1. Sc3Ru2IrAl3 in P-62m, (10-10) surface, 11.7 Å film: GGA-PBEsol near-Fermi-level density of states (DOS, window half-width ≈ 0.2 eV) 0.427 states/eV per atom
2. ZnCr4V5 in P4/mmm, (1 1 0) face, 6.2 Å thick layer: HSE06 near-Fermi-level density of states (DOS, window half-width ≈ 0.2 eV) 0.616 states/eV per atom
3. Au4Si in I-42m, (1 1 0) face, 15.9 Å thick layer: r²SCAN near-Fermi-level density of states (DOS, window half-width ≈ 0.2 eV) 0.150 states/eV per atom
4. SrRuIrGa2 in I-4m2, (100) surface, 10.6 Å film: GGA-PBEsol near-Fermi-level density of states (DOS, window half-width ≈ 0.2 eV) 0.703 states/eV per atom